Formula & Space group & Functional & Volume [Å³/atom] \\
\hline
CaAs₂P & P1̄ & r2SCAN+rVV10 & 22.0 \\
Ba₈Bi₁₆O₄₇S & Cm & r²SCAN & 17.6 \\